Calculated properties

According to r²SCAN+rVV10, the etch step (*O)3SiF + HF(g) → (*O)2SiF2 + *OH (HF breaking the Si-O back bond, with a neighbouring group of the surface as the proton's relay) on amorphous SiO2 with 1.4 × 10¹⁴ free OH groups/cm² (reacting Si: initial d(Si-F) = 1.58 Å, d(Si-O) = 1.62, 1.64, 1.66 Å, 1.62 Å bond broken, 1.45 nm² supercell) (remark: one patch of a glass that a learned potential made; one site of one small amorphous model; the surface is metastable, as it has a lower form) has a highest occupied level of the slab (before the step, relative to vacuum) of -8.06 eV, a lowest unoccupied level of the slab (before the step, relative to vacuum) of -2.29 eV and a change in the cell's outward dipole (with the products adsorbed, from the surface before the step) of -0.16 e Å.
According to r²SCAN+rVV10, the etch step (*Si)CF3 + HF(g) → *SiF + CHF3(g) (HF breaking the last C-Si back bond; once the site has reacted with 2 F2; C in place of the reacting Si atom) on Si(100)-(2×1), with one F on each dimer atom (1.18 nm² cell) (remark: its k-points omit Γ, so the gap may be too wide; may include the relief of strain in an etched pit) has a highest occupied level of the slab (after the step, with any gaseous product gone, relative to vacuum) of -6.84 eV and a lowest unoccupied level of the slab (after the step, with any gaseous product gone, relative to vacuum) of -5.28 eV.